MnNaCs2F6 (space group I4/mmm, tetragonal) was studied in r2SCAN+U, where its field gradient Vzz (Cs) equals 3.06 ×10²¹ V/m², its field gradient's asymmetry (Cs) equals 0.00, its quadrupole coupling size (Cs) equals 0.253 MHz, its highest NQR line (Cs) equals 0.054 MHz, its field gradient Vzz (Na) equals -1.18 ×10²¹ V/m² and its field gradient's asymmetry (Na) equals 0.00.
Within r2SCAN meta-GGA, Fe5V4Nb (space group P4/mmm, tetragonal) is found to have a field gradient Vzz (Nb) of -0.32 ×10²¹ V/m², a field gradient's asymmetry (Nb) of 0.00, a quadrupole coupling size (Nb) of 2.47 MHz and a highest NQR line (Nb) of 0.412 MHz.
Within r2SCAN meta-GGA, RuLa2N3 (space group Immm, orthorhombic) is found to have a field gradient Vzz (La) of 1.06 ×10²¹ V/m², a field gradient's asymmetry (La) of 0.75, a quadrupole coupling size (La) of 5.28 MHz, a highest NQR line (La) of 1.06 MHz, a field gradient Vzz (Ru) of 15.9 ×10²¹ V/m² and a field gradient's asymmetry (Ru) of 0.57.
Within r2SCAN meta-GGA, CaAgScSe3 (space group P21/m) is found to have a field gradient Vzz (Ag) of 5.33 ×10²¹ V/m², a field gradient's asymmetry (Ag) of 0.53, a field gradient Vzz (Ca) of -1.22 ×10²¹ V/m², a field gradient's asymmetry (Ca) of 1, a quadrupole coupling size (Ca) of 1.20 MHz and a highest NQR line (Ca) of 0.231 MHz.
BiSn2In (space group P4/mmm, tetragonal) was studied in r2SCAN+rVV10, where its field gradient Vzz (In) equals 0.97 ×10²¹ V/m², its field gradient's asymmetry (In) equals 0.00, its quadrupole coupling size (In) equals 18.1 MHz, its highest NQR line (In) equals 3.02 MHz, its field gradient Vzz (Sn) equals 1.62 ×10²¹ V/m² and its field gradient's asymmetry (Sn) equals 0.00.
Within r2SCAN+rVV10, CsGeI2Br (space group Cm, monoclinic) is found to have a field gradient Vzz (Cs) of -1.10 ×10²¹ V/m², a field gradient's asymmetry (Cs) of 0.57, a quadrupole coupling size (Cs) of 0.091 MHz, a highest NQR line (Cs) of 0.019 MHz, a field gradient Vzz (Ge) of -2.16 ×10²¹ V/m² and a field gradient's asymmetry (Ge) of 0.01.
Ti10CrBi4Sb (space group I422) was studied in r2SCAN meta-GGA, where its field gradient Vzz (Cr) equals 2.82 ×10²¹ V/m², its field gradient's asymmetry (Cr) equals 0.00, its quadrupole coupling size (Cr) equals 10.2 MHz, its highest NQR line (Cr) equals 5.11 MHz, its field gradient Vzz (Bi) equals 31.0 ×10²¹ V/m² and its field gradient's asymmetry (Bi) equals 0.72.
Within r2SCAN meta-GGA, Ti4NbN5 (space group C2/m) is found to have a field gradient Vzz (Nb) of 1.27 ×10²¹ V/m², a field gradient's asymmetry (Nb) of 0.97, a quadrupole coupling size (Nb) of 9.83 MHz and a highest NQR line (Nb) of 1.51 MHz.